DFT results

DFT-r2SCAN run on VSe2H, two-dimensional (2D) nanosheet finished: electron affinity = 4.31 eV